Simulation summary

When CdReF6 (R-3) is calculated with r2SCAN meta-GGA, the cell volume per atom is 14.6 Å³/atom.